First-principles data

With r2SCAN+rVV10, we obtain for the 237Np Mössbauer effect in rhombohedral Rb3Np3TiS8 (No. 166) an isomer shift against NpAl2 (Np) of 15 mm/s.

Calculations on SrMnIrGe2 (I-4m2) with r2SCAN yield an energy of formation of -0.60 eV per atom.

With r2SCAN, we obtain for jagüéite (Cu2Pd3Se4) a nearest neighbours (Cu–Se) of 2.40 Å and a nearest neighbours (Pd–Se) of 2.46 Å.

With r2SCAN+U, we obtain for monoclinic FeTi(PO4)2 (No. 11) a nearest neighbours (P–O) of 1.49 Å, a nearest neighbours (Ti–O) of 1.89 Å and a nearest neighbours (Fe–O) of 1.96 Å.

Calculations on monoclinic Mg5CdO6 (No. 12) with r2SCAN shifted to the HSE06 gap yield a refractive index at long wavelengths of 1.78, an electronic permittivity of 3.17, a refractive index at 589 nm of 1.80, a birefringence at long wavelengths of 0.004, a birefringence at 589 nm of 0.004 and a Abbe number of 48.

With r2SCAN, we obtain for Ca2InN (R-3m) a nearest neighbours (Ca–N) of 2.39 Å and a nearest neighbours (In–In) of 3.52 Å.

Calculations on rhombohedral La2PdPt6B (No. 166) with r2SCAN yield a colour CIELAB (L*) of 78, a colour CIELAB (a*) of -1, a colour CIELAB (b*) of 7 and a colour CIELAB (C*) of 7.

Calculations on TbVO2(SeO3)2 (P21/m) with r2SCAN shifted to the HSE06 gap yield a refractive index at long wavelengths of 2.14, an electronic permittivity of 4.60, a refractive index at 589 nm of 2.26, a birefringence at long wavelengths of 0.270, a birefringence at 589 nm of 0.406 and a Abbe number of 9.2.

Calculations on monoclinic MgVP2O7 (No. 5) with HSE06 yield a computed least direct gap of 4.24 eV.

Calculations on hexagonal CaMn6Ge6 (No. 191) with r2SCAN yield a mean interband ε2 from 800 to 2500 nm of 28.

With r2SCAN, we obtain for Tm2Co12P7 (P-6) a volume of 11.6 Å³ per atom.

Experiment gives Li(H2SeO3)(HSeO3) (Pc) a density of 3.391 g/cm³. With r2SCAN, we obtain for monoclinic lithium trihydrogen selenite (Li(H2SeO3)(HSeO3)) (No. 7) a shear modulus of 21.2 GPa, a Young's modulus of 51.2 GPa, a Poisson ratio of 0.21, a density of 3.38 g/cm³, a hydrostatic bulk modulus of 28.9 GPa and a universal anisotropy index of 0.49.